Q: What does r2SCAN+rVV10 give for Hf2WSe2Te4 [No. 156] (remark: doubtful: two programs disagree under rVV10)?
A: The c-axis lattice parameter is 19.89 Å.